Computed values

Calculations on Na3CdSbO5 [P-1] with HSE06 hybrid DFT yield a computed least direct gap of 3.60 eV. Calculations on ordered Mg₀.₅Cd₀.₅S [Pna2₁, orthorhombic] with HSE06 hybrid DFT yield a computed least direct gap of 3.32 eV, a computed band gap with spin-orbit coupling of 3.29 eV, a density of 3.47 g/cm³ and an energy above competing phases of 7 meV/atom. Calculations on BeAs₂O₆ [C2, monoclinic] with HSE06 hybrid DFT yield a computed least direct gap of 5.29 eV and a computed band gap with spin-orbit coupling of 5.25 eV. Calculations on RaTiO3 [P63/mmc] with r2SCAN+rVV10 yield a computed least direct gap of 2.27 eV.